First-principles data

Crystal; Symmetry; Theory; Result
CdMgTe2; R3m, no. 160; r2SCAN+rVV10 shifted to the HSE06 gap; "refractive index at 589 nm (across c) 2.73; refractive index at 589 nm (along c) 2.69"
Na4MgNp3N8; R-3m; r²SCAN; magnetic moment 0.1 μB/atom
PaGaRbBr6; P-31c, no. 163; r2SCAN+rVV10; "nearest neighbours (Pa–Br) 2.81 Å; nearest neighbours (Ga–Br) 3.07 Å; nearest neighbours (Rb–Br) 3.37 Å"
Cu5PS4Cl2; Amm2, no. 38; r2SCAN + spin-orbit coupling; r2SCAN gap with the coupling 1.59 eV
stranskiite (CuZn2As2O8); -; r²SCAN; "electrons per atom (filled shells, As 4p) 1.2; band centre from the valence band top (filled shells, As 4p) -5.27 eV; electrons per atom (filled shells, O 2p) 5.1; band centre from the valence band top (filled shells, O 2p) -3.11 eV"
PdBaSb; I41md, no. 109; r2SCAN+rVV10; resistivity times mean free path along worst axis 34.7 ×10⁻¹⁶ Ω m²
AgOF2; C2, no. 5; r2SCAN+rVV10; "field gradient Vzz (Ag) -10.5 ×10²¹ V/m²; field gradient's asymmetry (Ag) 0.50; field gradient Vzz (O) 14.2 ×10²¹ V/m²; field gradient's asymmetry (O) 0.07; quadrupole coupling size (O) 8.81 MHz; highest NQR line (O) 2.64 MHz"
RhCuRb2Br6; P-3m1, no. 164; r2SCAN+rVV10; "electrons per atom (filled shells, Rb 4p) 6.0; band centre from the valence band top (filled shells, Rb 4p) -10.98 eV; electrons per atom (filled shells, Cu 3d) 9.8; band centre from the valence band top (filled shells, Cu 3d) -0.85 eV; electrons per atom (filled shells, Rh 4d) 7.8; band centre from the valence band top (filled shells, Rh 4d) -2.92 eV"